Relaxed structures from a DFT study of the aqueous cleavage of the Si-N bond of Si(NH2)2-NH in the ring Si(NH2)2NH(SiH2NH)3 (a cluster model of silicon nitride) by acid hydrolysis with H3O⁺; 3 further explicit waters

They can include metastable forms and fragments. Learned potentials proposed many of the starting structures.

The reactants' complex (23 H, 6 N, 4 O and 4 Si atoms, charge +1, singlet), relaxed in B3LYP-D4 in a continuum of water:
37
pbc="F F F"
N -1.526 -2.518 0.391
Si -0.28 -1.342 0.286
N -0.406 -0.73 -1.435
N 1.318 -1.908 0.446
Si 2.849 -1.379 -0.187
N 3.787 -0.405 0.882
Si 3.425 1.214 1.381
N 1.746 1.518 1.149
Si 0.431 1.033 2.146
N -0.65 -0.041 1.312
O 0.658 1.91 -1.634
O -1.847 2.656 -0.878
O -3.023 0.345 -1.789
O -4.096 -1.341 0.02
H -1.681 -2.912 1.321
H -1.502 -3.286 -0.283
H -1.388 -0.448 -1.663
H -0.11 -1.412 -2.144
H 1.406 -2.635 1.162
H 3.671 -2.57 -0.499
H 2.509 -0.63 -1.419
H 4.656 -0.82 1.222
H 4.171 2.218 0.578
H 3.805 1.364 2.807
H 1.49 1.902 0.231
H 1.056 0.401 3.335
H -0.424 2.162 2.588
H -1.641 0.199 1.391
H -0.23 2.296 -1.424
H 0.915 2.29 -2.487
H 0.149 0.144 -1.586
H -2.363 1.883 -1.212
H -2.257 3.433 -1.287
H -3.511 0.327 -2.626
H -3.541 -0.214 -1.151
H -3.22 -1.774 0.192
H -4.345 -0.93 0.862

The products' complex (23 H, 6 N, 4 O and 4 Si atoms, charge +1, singlet), relaxed in B3LYP-D4 in a continuum of water:
37
pbc="F F F"
N -2.343 -1.012 -0.928
Si -1.724 -0.924 0.951
N -1.224 -0.928 2.843
N -1.275 0.735 0.749
Si -0.263 1.828 1.624
N 1.136 1.034 2.26
Si 2.36 0.124 1.431
N 2.156 0.231 -0.275
Si 2.53 1.525 -1.342
N 1.112 2.032 -2.221
O -0.362 -0.214 -2.934
O -3.244 -1.368 1.491
O 0.779 -2.28 -1.608
O -0.613 -2.126 0.715
H -2.611 -1.967 -1.187
H -1.633 -0.713 -1.621
H -1.823 -0.335 3.426
H -0.254 -0.624 2.993
H 0.834 -3.112 -2.101
H 0.047 2.912 0.657
H -0.925 2.431 2.81
H 1.386 1.324 3.209
H 3.678 0.66 1.859
H 2.299 -1.315 1.785
H 1.771 -0.614 -0.708
H 3.121 2.584 -0.485
H 3.494 1.141 -2.403
H 1.298 2.536 -3.092
H -1.301 -1.876 3.222
H -0.561 -0.181 -3.881
H -0.179 -2.232 -0.167
H -3.945 -1.529 0.845
H 0.17 0.61 -2.729
H -3.168 -0.428 -1.101
H 0.393 -1.616 -2.232
H -1.528 1.132 -0.155
H 0.409 2.556 -1.695

An intermediate (23 H, 6 N, 4 O and 4 Si atoms, charge +1, singlet), relaxed in B3LYP-D4 in a continuum of water:
37
pbc="F F F"
N -0.373 -3.09 -0.292
Si 0.082 -1.214 0.198
N 0.57 0.619 0.782
N 1.484 -1.292 -0.82
Si 2.876 -0.297 -1.092
N 2.403 1.217 -1.777
Si 1.141 1.498 -2.929
N -0.451 1.445 -2.249
Si -1.501 0.089 -2.103
N -1.415 -0.619 -0.511
O 0.414 -0.054 3.846
O 0.028 -1.736 1.763
O -1.496 1.846 3.451
O -2.802 1.308 1.115
H 0.342 -3.755 0.021
H -1.248 -3.388 0.151
H -0.159 1.008 1.387
H 0.672 1.271 -0.002
H 1.575 -2.167 -1.338
H 3.747 -1.104 -1.983
H 3.618 0.024 0.153
H 2.946 2.034 -1.491
H 1.377 2.838 -3.512
H 1.18 0.432 -3.956
H -0.759 2.298 -1.776
H -2.918 0.475 -2.309
H -1.089 -0.871 -3.157
H 0.234 -0.493 4.691
H 1.436 0.669 1.328
H -0.28 0.65 3.761
H -2.318 0.637 0.57
H 0.181 -1.114 2.518
H -0.494 -3.233 -1.3
H -1.14 2.742 3.354
H -1.987 1.669 2.609
H -3.68 0.925 1.261
H -2.197 -1.265 -0.364

An intermediate (23 H, 6 N, 4 O and 4 Si atoms, charge +1, singlet), relaxed in B3LYP-D4 in a continuum of water:
37
pbc="F F F"
N -2.51 -1.039 0.269
Si -1.213 0.039 -0.154
N -2.532 1.538 -0.231
N -0.755 0.285 -1.815
Si 0.262 1.523 -2.435
N 1.966 1.271 -2.121
Si 2.807 1.689 -0.648
N 2.526 0.568 0.628
Si 1.228 0.61 1.771
N -0.314 0.906 1.045
O -2.213 -1.68 3.006
O -0.184 -3.16 1.937
O -0.039 -1.442 -0.022
O 1.971 -1.639 -1.703
H -2.41 -2.017 0.001
H -3.474 -0.75 0.117
H -3.049 1.683 0.643
H -3.23 1.372 -0.963
H -0.743 -0.573 -2.37
H 0.122 1.599 -3.907
H -0.169 2.787 -1.788
H 2.55 1.329 -2.959
H 2.326 2.999 -0.141
H 4.245 1.744 -0.995
H 3.013 -0.327 0.558
H 1.395 1.745 2.715
H 1.307 -0.662 2.524
H -0.731 1.773 1.381
H 1.741 -2.116 -2.516
H -1.887 -0.908 3.494
H 0.618 -3.156 2.482
H -2.382 -1.348 2.083
H 0.732 -1.573 -0.654
H -0.044 -2.126 0.721
H -0.87 -2.687 2.475
H -2.09 2.434 -0.459
H 2.03 -0.69 -1.967

An intermediate (23 H, 6 N, 4 O and 4 Si atoms, charge +1, singlet), relaxed in B3LYP-D4 in a continuum of water:
37
pbc="F F F"
N 0.173 1.648 -2.752
Si 0.755 1.365 -0.871
N 1.74 2.773 -0.973
N 1.391 -0.226 -1.302
Si 2.52 -0.959 -0.205
N 1.776 -1.7 1.183
Si 0.711 -1.088 2.365
N -0.943 -0.667 1.681
Si -1.382 1.061 1.228
N -0.926 1.426 -0.365
O -1.97 -0.361 -3.197
O -2.907 -1.611 3.531
O -0.973 -1.798 -1.028
O 1.196 0.978 0.823
H 0.951 1.601 -3.417
H -0.268 2.563 -2.888
H 2.268 3.134 -0.185
H 1.736 3.422 -1.754
H 1.527 -0.458 -2.286
H 3.627 -0.056 0.187
H 3.131 -2.1 -0.942
H 1.888 -2.714 1.225
H 1.133 0.038 3.21
H 0.382 -2.237 3.244
H -1.665 -1.023 2.351
H -2.863 1.042 1.291
H -0.866 1.894 2.329
H -1.682 1.527 -1.04
H -1.699 -0.968 -2.47
H -1.073 -1.235 0.814
H -1.967 -0.91 -3.996
H -2.497 -1.976 4.331
H -3.473 -0.893 3.854
H -0.523 0.939 -3.041
H -0.101 -1.333 -1.143
H -0.78 -2.74 -1.148
H 1.652 1.643 1.356

An intermediate (23 H, 6 N, 4 O and 4 Si atoms, charge +1, singlet), relaxed in B3LYP-D4 in a continuum of water:
37
pbc="F F F"
N -0.369 -3.008 -0.247
Si 0.122 -1.177 0.343
N 0.512 0.614 0.929
N 1.455 -1.198 -0.748
Si 2.836 -0.17 -1.006
N 2.322 1.325 -1.7
Si 1.077 1.515 -2.881
N -0.534 1.401 -2.229
Si -1.527 0.028 -2.091
N -1.494 -0.592 -0.361
O 0.059 -0.326 4.081
O 0.054 -1.774 1.865
O -1.145 1.594 2.882
O -2.768 1.473 0.92
H 0.368 -3.666 0.033
H -1.224 -3.347 0.206
H -0.164 1.012 1.654
H 0.56 1.297 0.166
H 1.553 -2.057 -1.29
H 3.725 -0.96 -1.89
H 3.546 0.163 0.253
H 2.797 2.172 -1.383
H 1.231 2.848 -3.499
H 1.182 0.413 -3.863
H -0.923 2.272 -1.857
H -2.955 0.316 -2.312
H -1.015 -1.077 -2.918
H 0.936 -0.024 4.361
H 1.423 0.653 1.4
H -0.411 0.502 3.696
H -1.937 0.191 0.213
H 0.124 -1.203 2.686
H -0.499 -3.136 -1.257
H -0.892 2.492 3.141
H -2.184 1.579 1.763
H -3.641 1.192 1.233
H -2.201 -1.338 -0.29

An intermediate (23 H, 6 N, 4 O and 4 Si atoms, charge +1, singlet), relaxed in B3LYP-D4 in a continuum of water:
37
pbc="F F F"
N 0.729 1.281 0.549
Si 0.376 -0.671 0.35
N -0.17 -2.578 0.033
N 1.269 -0.709 -1.132
Si 2.416 0.353 -1.889
N 1.584 1.738 -2.504
Si 0.019 1.728 -3.234
N -1.288 1.629 -2.086
Si -2.085 0.247 -1.498
N -1.44 -0.223 0.154
O 1.49 -3.3 2.892
O 0.841 -0.975 1.837
O -1.825 1.715 2.193
O -0.492 0.047 3.852
H 0.118 1.696 1.261
H 1.682 1.419 0.896
H -0.626 -2.792 -0.861
H -0.794 -2.915 0.773
H 1.274 -1.617 -1.596
H 3.057 -0.47 -2.943
H 3.453 0.858 -0.956
H 2.084 2.628 -2.49
H -0.134 2.982 -4.001
H -0.113 0.523 -4.083
H -1.6 2.522 -1.694
H -3.519 0.481 -1.249
H -1.819 -0.922 -2.353
H 0.67 -3.666 3.252
H 0.66 -3.178 0.085
H 1.22 -2.423 2.48
H -1.67 0.543 0.837
H 0.065 -0.34 3.104
H 0.627 1.86 -0.292
H -2.744 1.89 2.444
H -1.436 1.167 2.926
H 0.139 0.478 4.448
H -2.019 -1.003 0.496

An intermediate (23 H, 6 N, 4 O and 4 Si atoms, charge +1, singlet), relaxed in B3LYP-D4 in a continuum of water:
37
pbc="F F F"
N 1.204 -0.621 0.828
Si 0.381 0.802 -0.305
N -0.642 2.119 -1.428
N -0.764 -0.524 -0.985
Si -2.288 -0.974 -0.07
N -1.921 -1.527 1.494
Si -1.992 -0.654 3
N -0.489 0.065 3.455
Si 0.162 1.53 2.807
N -0.205 1.608 1.112
O 0.95 -2.72 -1.537
O 1.712 1.014 -1.144
O 1.464 1.638 -3.716
O 3.064 -1.085 -1.993
H 1.468 -1.442 0.275
H 0.64 -0.97 1.61
H -0.5 1.942 -2.429
H -0.265 3.059 -1.267
H -0.199 -1.394 -1.161
H -2.896 -2.019 -0.915
H -3.073 0.271 -0.019
H -1.591 -2.494 1.559
H -2.384 -1.6 4.066
H -2.998 0.411 2.787
H 0.023 -0.377 4.22
H 1.617 1.515 3.093
H -0.442 2.755 3.384
H 0.641 -3.233 -2.299
H -1.654 2.185 -1.27
H 2.586 -0.258 -1.672
H -1.055 -0.255 -1.936
H 1.754 -2.227 -1.849
H 2.083 -0.274 1.224
H 1.594 1.398 -2.752
H 1.452 0.79 -4.182
H 3.331 -0.891 -2.903
H -0.768 2.437 0.917

An intermediate (23 H, 6 N, 4 O and 4 Si atoms, charge +1, singlet), relaxed in B3LYP-D4 in a continuum of water:
37
pbc="F F F"
N -0.308 2.097 0.861
Si 0.064 0.172 0.587
N -0.531 -0.151 2.198
N 0.281 -1.791 0.293
Si 0.321 -2.378 -1.431
N 1.093 -1.306 -2.509
Si 2.801 -1.016 -2.565
N 3.48 -1.307 -1.005
Si 3.186 -0.424 0.454
N 1.744 0.505 0.298
O -2.566 2.202 -1.471
O -1.007 0.098 -0.676
O -3.278 2.346 1.153
O -3.34 -0.215 2.064
H -1.302 2.281 1.075
H -0.088 2.66 0.033
H -2.345 -0.282 2.094
H -0.246 -1.018 2.652
H -0.551 -2.215 0.725
H -1.086 -2.619 -1.792
H 1.088 -3.64 -1.367
H 0.502 -0.56 -2.879
H 2.965 0.378 -3.048
H 3.505 -1.938 -3.489
H 4.217 -2.015 -0.968
H 3.069 -1.407 1.564
H 4.286 0.522 0.769
H -1.523 0.882 -0.981
H -0.468 0.599 2.886
H -3.614 -0.841 1.377
H 1.06 -2.182 0.837
H -3.276 1.892 -2.053
H 0.24 2.495 1.631
H -3.916 2.921 1.6
H -3.427 1.431 1.506
H -2.988 2.33 -0.587
H 1.955 1.495 0.165

An intermediate (23 H, 6 N, 4 O and 4 Si atoms, charge +1, singlet), relaxed in B3LYP-D4 in a continuum of water:
37
pbc="F F F"
N 1.826 -0.194 0.853
Si 0.101 -0.307 0.642
N 0.028 -1.315 2.388
N -0.656 -1.63 -0.189
Si -0.013 -2.648 -1.425
N -1.199 -2.864 -2.659
Si -2.249 -1.606 -3.201
N -1.418 -0.083 -3.214
Si -1.288 1.065 -1.953
N 0.223 0.801 -0.991
O -0.156 1.551 3.837
O -0.898 0.85 1.282
O 1.153 3.399 0.048
O 2.095 2.168 2.367
H 2.299 -0.902 1.412
H 2.108 1.298 1.879
H 0.551 -2.196 2.352
H 0.393 -0.782 3.184
H -1.44 -2.051 0.315
H 0.373 -4.002 -0.954
H 1.212 -1.952 -1.898
H -1.265 -3.778 -3.109
H -2.721 -1.953 -4.562
H -3.412 -1.413 -2.301
H -0.789 0.063 -4.008
H -2.44 0.942 -1.049
H -1.154 2.434 -2.496
H 0.694 1.894 3.471
H -0.936 -1.563 2.633
H -0.603 2.323 4.218
H -0.79 1.071 2.236
H 2.99 2.296 2.715
H 2.409 0.026 0.047
H 1.871 3.824 -0.445
H 0.595 1.723 -0.686
H 1.566 3.091 0.887
H 0.939 0.421 -1.623
